Calculated properties

| compound | system | theory | remark | result |
|---|---|---|---|---|
| reaction Ir(EtCp)(chd)* → Ir(EtCp)* + chd* on Ir(100) | chd: 1,3-cyclohexadiene | harmonic transition-state theory on optB88-vdW//rev-vdW-DF2 | the same calculation in rev-vdW-DF2 missed its lab check on barriers; a much lower path may exist; DFT didn't follow the whole path | common logarithm of the rate constant of the back reaction in s⁻¹ per site, at 300 °C and unit coverages -44.8; log10 of the reactive sticking probability at 300 °C -12.4 |
| the reaction RhCl(PF3)2* + BH2* → Rh(PF3)2* + BH2Cl* on Rh(211) | - | harmonic transition-state theory on rev-vdW-DF2 | this method missed its lab check on barriers; the barrier may be far too high, as the path may not begin at the reactant's lowest pose; the path may not begin at the reactant's pose; no saddle, as the path falls straight to the products | common logarithm of the rate constant of the back reaction in s⁻¹ per site, at 300 °C and unit coverages 6.8 |